Simulation summary

According to DFT-r2SCAN, Ba₃Ga₂Si₄ in C2/m, No. 12 has a 44 component of the elastic stiffness tensor in Voigt notation of 44.3 GPa, a 55 component of the elastic stiffness tensor in Voigt notation of 40.8 GPa, a 66 component of the elastic stiffness tensor in Voigt notation of 42.6 GPa, a 15 component of the elastic stiffness tensor in Voigt notation of -10.8 GPa, a 25 component of the elastic stiffness tensor in Voigt notation of -0.6 GPa and a 35 component of the elastic stiffness tensor in Voigt notation of -4.9 GPa.
According to DFT-r2SCAN, akimotoite (MgSiO3) in R-3 has a 11 component of the elastic stiffness tensor in Voigt notation of 465 GPa, a 12 component of the elastic stiffness tensor in Voigt notation of 153 GPa, a 13 component of the elastic stiffness tensor in Voigt notation of 80.8 GPa, a 33 component of the elastic stiffness tensor in Voigt notation of 377 GPa, a 44 component of the elastic stiffness tensor in Voigt notation of 109 GPa and a 14 component of the elastic stiffness tensor in Voigt notation of 17.3 GPa. Experiment gives it a C11 of 472 GPa (ilmenite, single crystal), a C12 of 168 GPa (ilmenite, single crystal), a C13 of 70 GPa (ilmenite, single crystal), a C33 of 382 GPa (ilmenite, single crystal) and a C44 of 106 GPa (ilmenite, single crystal).
According to DFT-r2SCAN, Ta₃Nb₄ in I4/mmm, No. 139 has a 11 component of the elastic stiffness tensor in Voigt notation of 264 GPa, a 12 component of the elastic stiffness tensor in Voigt notation of 149 GPa, a 13 component of the elastic stiffness tensor in Voigt notation of 149 GPa, a 33 component of the elastic stiffness tensor in Voigt notation of 263 GPa, a 44 component of the elastic stiffness tensor in Voigt notation of 36.8 GPa and a 66 component of the elastic stiffness tensor in Voigt notation of 40.1 GPa.
At the DFT-r2SCAN level, Ca₃Ni₇B₂ in R-3m, No. 166 shows a 11 component of the elastic stiffness tensor in Voigt notation of 200 GPa, a 12 component of the elastic stiffness tensor in Voigt notation of 72.3 GPa, a 13 component of the elastic stiffness tensor in Voigt notation of 65.3 GPa, a 33 component of the elastic stiffness tensor in Voigt notation of 224 GPa, a 44 component of the elastic stiffness tensor in Voigt notation of 49.5 GPa and a 14 component of the elastic stiffness tensor in Voigt notation of 6.9 GPa.
According to DFT-r2SCAN, SrPt₃Al₅ in Cmcm, No. 63 has a 11 component of the elastic stiffness tensor in Voigt notation of 168 GPa, a 12 component of the elastic stiffness tensor in Voigt notation of 77.7 GPa, a 13 component of the elastic stiffness tensor in Voigt notation of 87.6 GPa, a 22 component of the elastic stiffness tensor in Voigt notation of 233 GPa, a 23 component of the elastic stiffness tensor in Voigt notation of 64.4 GPa and a 33 component of the elastic stiffness tensor in Voigt notation of 162 GPa.
According to DFT-r2SCAN, Sc₃Ni₄Al₂ in C2/m, No. 12 has a 46 component of the elastic stiffness tensor in Voigt notation of 11.7 GPa.
According to DFT-r2SCAN, gamma-SnF2 in P41212 has a 11 component of the elastic stiffness tensor in Voigt notation of 22.3 GPa, a 12 component of the elastic stiffness tensor in Voigt notation of 22.7 GPa, a 13 component of the elastic stiffness tensor in Voigt notation of 7.1 GPa, a 33 component of the elastic stiffness tensor in Voigt notation of 22.1 GPa, a 44 component of the elastic stiffness tensor in Voigt notation of 3.2 GPa and a 66 component of the elastic stiffness tensor in Voigt notation of 13.1 GPa.
According to r²SCAN+U, Zn₂Ni₃O₈ in C2/m, No. 12 has a 44 component of the elastic stiffness tensor in Voigt notation of 100 GPa, a 55 component of the elastic stiffness tensor in Voigt notation of 58.1 GPa, a 66 component of the elastic stiffness tensor in Voigt notation of 20.2 GPa, a 15 component of the elastic stiffness tensor in Voigt notation of 15.4 GPa, a 25 component of the elastic stiffness tensor in Voigt notation of -14.4 GPa and a 35 component of the elastic stiffness tensor in Voigt notation of -48.5 GPa.